Simulation summary

At the PBEsol level, the Pb(Si) defect in Si-I (neutral charge state) shows a Pb-Si bond length (4 nearest Si atoms) of 2.57 angstrom and a k_stretch(Pb–Si) for the 4 nearest Si atoms of 7.5 eV/Å².